MoS2, two-dimensional crystal, on the lattice of MoSe2 by DFT-PBEsol → wavenumber of the lowest-lying optical phonon at the Brillouin zone centre (negative if imaginary) 272.1 1/cm
stannite Cu2HgGeS4 (I-42m), +2.25% biaxial strain in the (001) plane by DFT (r2SCAN) → wavenumber of the lowest-lying optical phonon at the Brillouin zone centre (negative if imaginary) 43.43 1/cm
ZnHgI4 (P-4m2) by PBE+D3(BJ) → wavenumber of the lowest-lying optical phonon at the Brillouin zone centre (negative if imaginary) 14.55 1/cm, average ε_∞ 5.375
cubic perovskite PbHfO3 by LAK → wavenumber of the lowest-lying optical phonon at the Brillouin zone centre (negative if imaginary) -108.6 1/cm
Se (P3121) by PBE+D3 → wavenumber of the lowest-lying optical phonon at the Brillouin zone centre (negative if imaginary) 111.5 1/cm
Sn2SSe (R-3m), on the lattice of Pb2SSe by MACE-MPA-0 (machine-learned potential) → wavenumber of the lowest-lying optical phonon at the Brillouin zone centre (negative if imaginary) -82.43 1/cm
CsCl-type PdAl, -1% biaxial strain in the (110) plane by DFT-PBEsol → wavenumber of the lowest-lying optical phonon at the Brillouin zone centre (negative if imaginary) 234.4 1/cm
In2GaP3 (Imm2), -2.4% uniaxial strain along [001], other dimensions held by DFT (r2SCAN) → wavenumber of the lowest-lying optical phonon at the Brillouin zone centre (negative if imaginary) 70.00 1/cm
Ga6P3As2Sb (Cm) by MACE-MPA-0+D3(BJ) (machine-learned potential) → wavenumber of the lowest-lying optical phonon at the Brillouin zone centre (negative if imaginary) 57.96 1/cm
Hg5S3Se2 (I-4m2) by PET-OMAD-S (machine-learned potential) → wavenumber of the lowest-lying optical phonon at the Brillouin zone centre (negative if imaginary) 11.89 1/cm
chalcopyrite CuAlSe2 by DFT-PBEsol → wavenumber of the lowest-lying optical phonon at the Brillouin zone centre (negative if imaginary) 62.22 1/cm
In2PSb (P-4m2) by MACE-MPA-0 (machine-learned potential) → wavenumber of the lowest-lying optical phonon at the Brillouin zone centre (negative if imaginary) 53.67 1/cm
Ge3S2Se (Immm) by DFT-PBEsol → wavenumber of the lowest-lying optical phonon at the Brillouin zone centre (negative if imaginary) -96.70 1/cm
AgCuCl2 (P3m1), at 4 GPa by PBE+D4 (remark: doubtful: it relaxed to a cell whose proportions differ from the given one's by over 8%) → wavenumber of the lowest-lying optical phonon at the Brillouin zone centre (negative if imaginary) 43.56 1/cm
PbZnSe2 (R-3m), -3.6% biaxial strain in the (0001) plane by revPBE+D3(BJ) (remark: doubtful: the pseudopotential, basis or grid may have caused an error) → wavenumber of the lowest-lying optical phonon at the Brillouin zone centre (negative if imaginary) -103.3 1/cm
2H-SiGe, -2.4% uniaxial strain along [0001] by GFN1-xTB (tight binding) → wavenumber of the lowest-lying optical phonon at the Brillouin zone centre (negative if imaginary) 58.38 1/cm
2H delafossite CuAlO2, -1.5% uniaxial strain along [0001] by CHGNet 0.3.0 (machine-learned potential) → wavenumber of the lowest-lying optical phonon at the Brillouin zone centre (negative if imaginary) 40.43 1/cm
CuAlTe2 (P3m1), -3% biaxial strain in the (0001) plane by AM05 → wavenumber of the lowest-lying optical phonon at the Brillouin zone centre (negative if imaginary) 33.67 1/cm
IrCo3GeSi3 (R3), at 3 GPa by SevenNet-l3i5 (machine-learned potential) → wavenumber of the lowest-lying optical phonon at the Brillouin zone centre (negative if imaginary) 95.80 1/cm
ZnSiPSb (Pmm2) by PET-OMat-S (machine-learned potential) → wavenumber of the lowest-lying optical phonon at the Brillouin zone centre (negative if imaginary) 76.16 1/cm
Cd2SSe (P-4m2) by DFT-PBEsol → wavenumber of the lowest-lying optical phonon at the Brillouin zone centre (negative if imaginary) 48.27 1/cm
ZrCl4 (P2/c), -0.75% biaxial strain in the (010) plane by PBE+D3(BJ) → wavenumber of the lowest-lying optical phonon at the Brillouin zone centre (negative if imaginary) 44.12 1/cm, average ε_∞ 3.403, static refractive index n(0) averaged over directions 1.845
CsI (Fm-3m), -1.5% biaxial strain in the (001) plane by DFT (r2SCAN) → wavenumber of the lowest-lying optical phonon at the Brillouin zone centre (negative if imaginary) 59.52 1/cm
MgSnN2 (R3m), on the lattice of MgGeN2 by BLYP → wavenumber of the lowest-lying optical phonon at the Brillouin zone centre (negative if imaginary) 87.67 1/cm